{"compound": "tetragonal S", "space_group": "#139", "method": "rev-vdW-DF2", "elastic constant C13 [GPa]": 3.85, "elastic constant C33 [GPa]": 44.95, "elastic constant C44 [GPa]": 9.53, "Poisson's ratio νH in the Hill approximation": 0.294, "experiment": "S (amorphous, glassy): Poisson's ratio 0.379 (273 K)"}
{"compound": "KSbF6", "space_group": "R-3", "method": "HISS", "elastic constant C13 [GPa]": 6.20, "elastic constant C33 [GPa]": 19.76, "elastic constant C44 [GPa]": 6.45, "Poisson's ratio νH in the Hill approximation": 0.308, "longitudinal wave speed cL in a polycrystal [km/s]": 2.353, "transverse elastic wave velocity in the polycrystal [km/s]": 1.239}
{"compound": "Rb2KAg3Sb2", "space_group": "R-3m", "method": "DFT-PBEsol", "elastic constant C13 [GPa]": 12.48, "elastic constant C33 [GPa]": 38.55, "elastic constant C44 [GPa]": 8.72, "Poisson's ratio νH in the Hill approximation": 0.330, "longitudinal wave speed cL in a polycrystal [km/s]": 2.451, "transverse elastic wave velocity in the polycrystal [km/s]": 1.235}
{"compound": "rhombohedral TiSe2", "space_group": "#166", "method": "r2SCAN+D3(BJ)", "elastic constant C13 [GPa]": 11.09, "elastic constant C33 [GPa]": 43.59, "elastic constant C44 [GPa]": 5.16, "Poisson's ratio νH in the Hill approximation": 0.287}
{"compound": "RbPbAs", "space_group": "P63mc", "method": "DFT-PBEsol", "elastic constant C13 [GPa]": 13.90, "elastic constant C33 [GPa]": 31.04, "elastic constant C44 [GPa]": 13.14, "Poisson's ratio νH in the Hill approximation": 0.263, "longitudinal wave speed cL in a polycrystal [km/s]": 2.594, "transverse elastic wave velocity in the polycrystal [km/s]": 1.472}
{"compound": "tetragonal CoCuIn", "space_group": "#107", "method": "DFT-HSE06", "elastic constant C13 [GPa]": 125.7, "elastic constant C33 [GPa]": 163.8, "elastic constant C44 [GPa]": 74.29, "Poisson's ratio νH in the Hill approximation": 0.338, "longitudinal wave speed cL in a polycrystal [km/s]": 4.639, "transverse elastic wave velocity in the polycrystal [km/s]": 2.294}
{"compound": "rhombohedral CdGaSbSe", "space_group": "#160", "method": "DFT-r2SCAN", "elastic constant C13 [GPa]": 30.01, "elastic constant C33 [GPa]": 102.7, "elastic constant C44 [GPa]": 20.53, "Poisson's ratio νH in the Hill approximation": 0.295, "longitudinal wave speed cL in a polycrystal [km/s]": 3.930, "transverse elastic wave velocity in the polycrystal [km/s]": 2.120}
{"compound": "Ba4AsTe2Br", "space_group": "I4/mmm", "method": "DFT-r2SCAN", "elastic constant C13 [GPa]": 11.20, "elastic constant C33 [GPa]": 53.31, "elastic constant C44 [GPa]": 11.57, "Poisson's ratio νH in the Hill approximation": 0.257, "longitudinal wave speed cL in a polycrystal [km/s]": 3.285, "transverse elastic wave velocity in the polycrystal [km/s]": 1.879}
{"compound": "AlB2-type TaB2", "system": "keeping the MoB2 lattice", "method": "rev-vdW-DF2", "elastic constant C13 [GPa]": 260.4, "elastic constant C33 [GPa]": 416.1, "elastic constant C44 [GPa]": 233.5, "Poisson's ratio νH in the Hill approximation": 0.251, "longitudinal wave speed cL in a polycrystal [km/s]": 6.955, "transverse elastic wave velocity in the polycrystal [km/s]": 4.009}
{"compound": "tetragonal Nb2Ga", "space_group": "#139", "method": "DFT-r2SCAN", "elastic constant C13 [GPa]": 113.4, "elastic constant C33 [GPa]": 275.5, "elastic constant C44 [GPa]": 57.91, "Poisson's ratio νH in the Hill approximation": 0.325, "longitudinal wave speed cL in a polycrystal [km/s]": 5.575, "transverse elastic wave velocity in the polycrystal [km/s]": 2.842}
{"compound": "tetragonal InGa2AlAs4", "space_group": "#82", "method": "DFT-r2SCAN", "elastic constant C13 [GPa]": 50.67, "elastic constant C33 [GPa]": 106.7, "elastic constant C44 [GPa]": 53.27, "Poisson's ratio νH in the Hill approximation": 0.251, "empirical Vickers hardness estimate [GPa]": 6.273, "longitudinal wave speed cL in a polycrystal [km/s]": 4.999}
{"compound": "tetragonal Ti2FeIrCo2Al2", "space_group": "#115", "method": "DFT-r2SCAN", "remark": "doubtful", "elastic constant C13 [GPa]": 117.4, "elastic constant C33 [GPa]": 296.3, "elastic constant C44 [GPa]": 141.8, "largest atomic spin magnetic moment [Bohr magnetons]": 1.120, "Poisson's ratio νH in the Hill approximation": 0.227, "longitudinal wave speed cL in a polycrystal [km/s]": 6.330}
{"compound": "rhombohedral LaKSeTe", "space_group": "#160", "method": "BLYP", "elastic constant C13 [GPa]": 13.50, "elastic constant C33 [GPa]": 37.10, "elastic constant C44 [GPa]": 13.14, "Poisson's ratio νH in the Hill approximation": 0.247, "longitudinal wave speed cL in a polycrystal [km/s]": 3.276, "transverse elastic wave velocity in the polycrystal [km/s]": 1.899}
{"compound": "MgWN2", "space_group": "P63/mmc", "method": "DFT-r2SCAN", "elastic constant C13 [GPa]": 90.63, "elastic constant C33 [GPa]": 566.4, "elastic constant C44 [GPa]": 184.6, "Poisson's ratio νH in the Hill approximation": 0.194, "longitudinal wave speed cL in a polycrystal [km/s]": 7.465, "transverse elastic wave velocity in the polycrystal [km/s]": 4.599}
{"compound": "hexagonal W2Mn3Au", "space_group": "#194", "method": "DFT-PBEsol", "elastic constant C13 [GPa]": 209.4, "elastic constant C33 [GPa]": 475.9, "elastic constant C44 [GPa]": 80.19, "largest atomic spin magnetic moment [Bohr magnetons]": 0.449, "Poisson's ratio νH in the Hill approximation": 0.385, "longitudinal wave speed cL in a polycrystal [km/s]": 5.052}
{"compound": "tetragonal Mo2RhNi", "space_group": "#123", "method": "DFT-PBEsol", "elastic constant C13 [GPa]": 204.9, "elastic constant C33 [GPa]": 409.8, "elastic constant C44 [GPa]": 178.0, "Poisson's ratio νH in the Hill approximation": 0.291, "longitudinal wave speed cL in a polycrystal [km/s]": 6.490, "transverse elastic wave velocity in the polycrystal [km/s]": 3.521}